Simulation summary

Q: What does SevenNet-l3i5 (machine-learned potential) give for MoRe3S4Te4 in R3m, rhombohedral?
A: The ΔHf is -0.47 eV/atom.

Task: estimate the GGA-PBEsol result for PtPdNi2 in C2/m, monoclinic.
Answer: lattice parameter a 8.488 angstrom, lattice constant b 2.667 angstrom, c 4.622 angstrom, ρ_calc 13.52 g/cc, mean NN distance 2.583 angstrom and β angle of the conventional unit cell 100.4 degrees

Q: What does GGA-PBEsol give for PbSnSSe in Pmm2, orthorhombic (applied [010]–[100] shear of +1.5%)?
A: The lowest optical-branch frequency at the BZ center (negative for an imaginary mode) is 33.71 1/cm.

Q: What does PET-OMat-S (machine-learned potential) give for Fe6Ga2C in P4/mmm, tetragonal (biaxially strained by -1.2% in the (100) plane)?
A: The volume per atom is 11.1 Å³/atom.

Q: What does GGA-PBEsol give for RbSn2P3O12 in R-3, rhombohedral (+0.8% strain applied along the [0001] axis)?
A: The average electron effective mass is 0.52 m_0.

Q: What does GGA-PBE give for PdCrO2 in R-3m (+2.4% shear strain between [0001] and [1-100]) (remark: not the ground state; doubtful)?
A: The DOS near EF (about ±0.2 eV) is 0.328 states/eV per atom and the spin polarisation near the Fermi level is 20.32 %.

Task: estimate the GGA-PBE result for Pb2ScTaO6 in P4/mmm (at 4 GPa) (remark: doubtful).
Answer: average electron effective mass 0.45 m_0

Q: What does r2SCAN+rVV10 give for simple cubic Sb (pressurized to 0.5 GPa)?
A: The density of states at the Fermi energy is 0.442 states/eV per atom and the average Fermi velocity is 16.80 10⁵ m/s.

Task: estimate the GGA-PBE result for B4P2AsSb in R3m.
Answer: volume per atom 13.9 Å³/atom

Q: What does GGA-PBE give for CaF2 in Pmc21 (+1.12% shear strain between [100] and [010])?
A: The mean NN distance is 2.284 angstrom, the shortest bond length from Ca to its first coordination sphere is 2.220 angstrom and the maximum first-shell Ca–neighbour separation r_max is 2.443 angstrom.

Task: estimate the r2SCAN+rVV10 result for ReSSe in P-3m1, trigonal (remark: doubtful: it includes the strain energy of another functional's geometry).
Answer: ΔHf -0.25 eV/atom

Task: estimate the GLLB-SC result for ordered Cd0.75Zn0.25Se in Pm, monoclinic.
Answer: directionally averaged hole effective mass (harmonic mean) 0.320 m_0

Q: What does GGA-PBEsol give for SnGeO4 in P321 (at 0.5 GPa)?
A: The directionally averaged hole effective mass (harmonic mean) is 1.451 m_0.

Q: What does HSE06@PBE give for Mg3SeTe2 in P3m1, trigonal (biaxially strained by -0.5% in the (0001) plane)?
A: The theoretical Eg is 2.65 eV.

Q: What does GGA-PBE give for PbCdTe2 in R3m, rhombohedral?
A: The volume per atom is 41.8 Å³/atom.

Task: estimate the MACE-MPA-0 (machine-learned potential) result for CoNiCu in I4mm, tetragonal.
Answer: volume per atom 11.3 Å³/atom

Q: What does MACE-MPA-0 (machine-learned potential) give for TiTa2NbC4 in P2/m (-0.8% uniaxial strain along [010])?
A: The volume per atom is 10.9 Å³/atom.

Task: estimate the GGA-PBE result for an ultrathin sheet of As2S3 (in the unit cell of As2Se3).
Answer: IP 5.74 eV

Q: What does LAK give for ZrSiC2 in P63mc, hexagonal (biaxially strained by -3% in the (10-10) plane) (remark: doubtful: the k-points may have missed a band edge, or a crossing of bands)?
A: The directionally averaged hole effective mass (harmonic mean) is 0.434 m_0.

In experiments on unstrained In3La (Pm-3m), the Debye temperature is 168.5 K (calorimetric, from lattice specific heat above 20 K).
Task: estimate the PET-OMAD-S (machine-learned potential) result for In3La in P4/mmm (on the lattice of Li3La).
Answer: C44 19.83 GPa, Poisson's ratio (Hill) 0.302, polycrystalline longitudinal sound velocity 3.377 km s⁻¹, transverse sound velocity vt of the polycrystalline aggregate 1.797 km s⁻¹ and Debye temperature from elastic wave velocities 199.6 K

Q: What does GGA-PBE give for PbZn3S4 in R3m, rhombohedral?
A: The average electron effective mass is 0.71 m_0.

Task: estimate the GGA-PBEsol result for CaNiO2 in R-3m, rhombohedral.
Answer: magnetization M 0.50 μB per atom

Task: estimate the LAK result for TaOS in Pmn21, orthorhombic.
Answer: DOS near EF (about ±0.2 eV) 0.439 states/eV per atom

Q: What does GW (G₀W₀@PBE) give for LaScAl2O6 in R32, rhombohedral?
A: The theoretical Eg is 5.98 eV.